HSE06 gives Re replacing Ga in gallium(III) nitride (charge +3, spin 1/2, about Cs symmetry, nucleus: Ga with 4 N at 1.91 to 2.05 Å, 3.28 Å from the atom with the most spin, mean of 4 alike) (remark: the isotropic part lacks core polarization) a principal value of A(⁶⁹Ga) closest to zero of 46.4 MHz, an intermediate-magnitude principal value of the ⁶⁹Ga hyperfine tensor of 46.8 MHz and a principal value of A(⁶⁹Ga) with the greatest magnitude of 64.2 MHz.